First-principles data

clean (100) surface of TiN, bis(cyclopentadienyl)dihydridomolybdenum adsorbed on a full inhibitor layer of bis(dimethylamino)dimethylsilane (bound by SiMe2(NMe2)2 → SiC4H12N* + C2H6N*; 1.1 per nm²), less one molecule per cell,, 1.78 nm² cell, gas at 10 Pa / transition-state theory on optB88-vdW//r2SCAN+rVV10 (remark: not checked against measurements; with estimated vibrations) / base-10 logarithm of the equilibrium fractional coverage of the intact adsorbate at 250 °C, without reactions 0.0